Compound, Space group, Case, Theory, Remark, Result
CaInF6 (001), Fm-3m, 8.6 Å film, PBEsol, -, surface energy 0.26 J/m²
Si4Ge3Sn, Cmm2, "neutral V_Si (next to 2 Ge and 2 Si), 32-atom cell, from the pure elements", LDA, doubtful: it includes the strain energy of another functional's geometry, defect formation energy 2.95 eV
CsCl-type ScCo, -, "Al_Co, 1 in 16", PBEsol, "doubtful: the moment doesn't fit the electron count, so bands are partly filled on this k-mesh", net spin moment of the cell 2.488 μB; largest spin moment on one atom 0.493 μB
WCr (001), Imma, 8.5 Å film, LDA, -, density of states within about 0.2 eV of the Fermi level 1.025 states/eV per atom
lanthanum orthoantimonate (001), I41/a, 5.8 Å film, HSE06, -, electron affinity 3.46 eV
Fe2Co3, -, "(0001) film, about 8 Å thick ({111} on the underlying cubic axes), with Pd for the outermost Co", N12, -, work function 4.13 eV
PdPt2NiGe2 (11-20), P3m1, 6.0 Å film, HSE06, -, work function 4.79 eV
KNdS2, R-3m, -, PBEsol+U, -, net moment 0.75 μB per atom